First-principles data

Q: What does PBE0-D3(BJ)/SMD//B3LYP-D4 give for the aqueous reaction HCl + Al(OH)2(NHAl(OH)2(H2O))(H2O) → Al(OH)2(NH2)(H2O) + AlCl(OH)2(H2O) (undissociated molecules at 1 mol/L in pure water, no explicit solvent) (remark: checked against only a few measurements)?
A: The free-energy change ΔG from reactants to products at 25 °C is -68.8 kJ/mol.

Task: estimate the r2SCAN+rVV10 result for the reaction HF(g) → HF(surface, split or whole) on amorphous HfO2 with a starting OH coverage of 6.7 nm⁻² and an adsorbed HF loading of 5.0 nm⁻² (1.20 nm² cell) (remark: not checked against measurements; a rebuilt layer, which a real surface needn't reach; one patch of a glass that a learned potential made).
Answer: avg. reaction energy, zero to current coverage -1.49 eV and mean energy change of the reaction on going from 3.3 nm⁻² to this coverage -1.35 eV

Task: estimate the optB88-vdW//r2SCAN+rVV10 result for the reaction AlMe3 → AlMe2* + Me* (AlMe3 = trimethylaluminium) on bare TiN(100) slab (1.16 nm² cell) (remark: r2SCAN+rVV10 missed its lab check on barriers).
Answer: ΔE‡ (from the adsorbed state) 1.50 eV and E_TS relative to the separated reactants -0.41 eV

Task: estimate the PBEsol ΔSCF on r2SCAN+rVV10 geometries result for an N atom (bonded to 2 C and Zr, and to Ru of the surface) of intact adsorbed ZrCp(NMe2)3 on Ru(0001) surface with a 1/4 ML p(2×2) oxygen adlayer in hcp hollow sites (coverage 0.99 per nm²) (remark: not checked against measurements).
Answer: N 1s binding energy plus the adsorbate-free surface's work function, minus the 1s binding energy of N bonded to 2 C and Zr in gas-phase ZrCp(NMe2)3 0.40 eV

Q: What does HISS give for an O vacancy with added F near the interface of amorphous HfO2 on amorphous In3GaZn2O8 (0.1 Å into the amorphous HfO2 from interface 1) (remark: one site in one model; a lower structure may be missing; not checked against measurements)?
A: The binding energy E_b referenced to an isolated F atom, positive for a bound state, for the Fermi level at the valence band maximum of amorphous In3GaZn2O8 is 1.74 eV, the energy released on binding a free F atom, with the Fermi level at mid-gap of amorphous In3GaZn2O8 is 3.33 eV and the E_bind of F (isolated-atom reference, positive = stable against loss of the atom), E_F at the amorphous In3GaZn2O8 CBM is 4.92 eV.

Task: estimate the HSE06-D3(BJ)//r2SCAN+rVV10 with a ωB97M-V cluster correction result for the etch step (*O)3Si(CF3) + HF(g) + H2O(g) → (*O)2SiF(CF3) + *OH + H2O(g) (HF breaking the Si-O back bond, with H2O as the proton's relay) on single-silanol-terminated (101) surface of α-cristobalite SiO2 with a hydroxyl density of 4.9 nm⁻² (1.63 nm² cell) (remark: r2SCAN+rVV10 missed its lab check on barriers; a lower path may exist; the saddle may be that of another motion).
Answer: intrinsic activation barrier (referenced to the adsorbed reactants) 1.57 eV and TS energy relative to isolated reactants 0.32 eV

Task: estimate the r²SCAN result for an H atom (neighbours Zn at 1.66 Å (which has 3 O), Zn at 1.88 Å (4 O); nearest O at 2.56 and 2.57 Å) at interstitial H (charge -1; as H on metal; nearest metals Zn at 1.7 Å, Zn at 1.9 Å, Zn at 2.3 Å, Zn at 2.8 Å and Zn at 3.0 Å) in amorphous Ga-Zn oxide (Ga:Zn = 1:1) (remark: such values missed their lab check, which had only other elements; a learned potential made the glass; usually not the lowest form at this charge; includes a lasting rearrangement of the glass).
Answer: ²H quadrupolar coupling constant (C_Q) -0.034 MHz and quadrupolar asymmetry parameter η_Q 0.89

Q: What does a collision-limit estimate on CCSD(T)//PBE0-D3(BJ) with Lindemann falloff give for the gas-phase reaction Zn(C2H5)F → ZnF + C2H5 (remark: not checked against measurements)?
A: The log10 of the upper limit to the rate constant in s⁻¹ at 300 °C in 100 Pa of N2 is -10.0.